Within r2SCAN, Fe3Co4Ge2 (P-3m1, #164) is found to have a density of states within about 0.2 eV of the Fermi level of 0.418 states/eV per atom, a spin polarisation near the Fermi level of -25.21 % and a largest spin moment on one atom of 3.092 μB.
The (010) surface plane of Sr2ScZrO6 (P21/c, #14) (t_film = 8.7 Å) was studied in HSE06, where its density of states within about 0.2 eV of the Fermi level equals 0.585 states/eV per atom.
Within r2SCAN, the (11-20) surface plane of Fe3Co2Ni (P3m1, #156) (t_film = 4.9 Å) (remark: not the ground state) is found to have a density of states within about 0.2 eV of the Fermi level of 0.697 states/eV per atom, a spin polarisation near the Fermi level of -57.62 % and a largest spin moment on one atom of 3.245 μB.
Within r2SCAN, a thin film exposing the (110) face of Ta2WCu (thickness of about 9 Å, with substitution of the outermost Cu by Ag) is found to have a density of states within about 0.2 eV of the Fermi level of 0.793 states/eV per atom.